Computed values

With GGA-PBEsol, we obtain for GaAlN2 [Pm] an energy relative to the P2/m phase of -2.82 meV per atom.
With PET-OMat-S (machine-learned potential), we obtain for orthorhombic NbMo [Cmmm] an energy relative to the P2/m phase of -5.41 meV per atom.
Calculations on rhombohedral lithium auride [R-3m] with SCAN (remark: doubtful: it includes the strain energy of another functional's geometry) yield an energy relative to the P2/m phase of 98.33 meV per atom.